1. NaMg2RuH7 in P63/mmc: r2SCAN shifted to the HSE06 gap direct absorption onset at α = 1 μm⁻¹ 4.80 eV, theoretical optical absorption onset relative to E_g 0.27 eV, direct absorption onset at α = 10 μm⁻¹ 5.83 eV, absorption coefficient at 589 nm from direct transitions 0.00 per μm, theoretical maximum power conversion efficiency of a 0.5 μm thick solar cell from direct absorption 0.0 %
2. CsRbSrF4 in I4mm: r2SCAN shifted to the HSE06 gap direct absorption onset at α = 1 μm⁻¹ 7.72 eV, theoretical optical absorption onset relative to E_g 0.18 eV, direct absorption onset at α = 10 μm⁻¹ 9.11 eV, absorption coefficient at 589 nm from direct transitions 0.00 per μm, theoretical maximum power conversion efficiency of a 0.5 μm thick solar cell from direct absorption 0.0 %
3. C8H18Cl4Si2 in #2: r2SCAN+rVV10 shifted to the HSE06 gap direct absorption onset at α = 1 μm⁻¹ 5.64 eV, theoretical optical absorption onset relative to E_g 0.08 eV, direct absorption onset at α = 10 μm⁻¹ 5.99 eV, absorption coefficient at 589 nm from direct transitions 0.00 per μm, theoretical maximum power conversion efficiency of a 0.5 μm thick solar cell from direct absorption 0.0 %
4. RbNa2CeF6 in #146: r2SCAN+U shifted to the HSE06 gap direct absorption onset at α = 1 μm⁻¹ 6.17 eV, theoretical optical absorption onset relative to E_g 1.80 eV, direct absorption onset at α = 10 μm⁻¹ 6.61 eV, absorption coefficient at 589 nm from direct transitions 0.00 per μm, theoretical maximum power conversion efficiency of a 0.5 μm thick solar cell from direct absorption 0.0 %
5. Sr2ScNpO6 in #14: r2SCAN shifted to the HSE06 gap direct absorption onset at α = 1 μm⁻¹ 3.46 eV, theoretical optical absorption onset relative to E_g 0.44 eV, direct absorption onset at α = 10 μm⁻¹ 5.32 eV, absorption coefficient at 589 nm from direct transitions 0.00 per μm, theoretical maximum power conversion efficiency of a 0.5 μm thick solar cell from direct absorption 1.2 %
6. Na2NiH4 in I4/mmm: r2SCAN shifted to the HSE06 gap direct absorption onset at α = 1 μm⁻¹ 2.78 eV, theoretical optical absorption onset relative to E_g 0.01 eV, direct absorption onset at α = 10 μm⁻¹ 3.21 eV, absorption coefficient at 589 nm from direct transitions 0.00 per μm, theoretical maximum power conversion efficiency of a 0.5 μm thick solar cell from direct absorption 7.3 %
7. LiRhCl4 in #10: r2SCAN+rVV10 shifted to the HSE06 gap direct absorption onset at α = 1 μm⁻¹ 3.09 eV, theoretical optical absorption onset relative to E_g 0.36 eV, direct absorption onset at α = 10 μm⁻¹ 3.30 eV, absorption coefficient at 589 nm from direct transitions 0.00 per μm, theoretical maximum power conversion efficiency of a 0.5 μm thick solar cell from direct absorption 3.1 %
8. FrTlCl2 in #166: r2SCAN+rVV10 shifted to the HSE06 gap direct absorption onset at α = 1 μm⁻¹ 4.64 eV, theoretical optical absorption onset relative to E_g 0.44 eV, direct absorption onset at α = 10 μm⁻¹ 5.17 eV, absorption coefficient at 589 nm from direct transitions 0.00 per μm, theoretical maximum power conversion efficiency of a 0.5 μm thick solar cell from direct absorption 0.0 %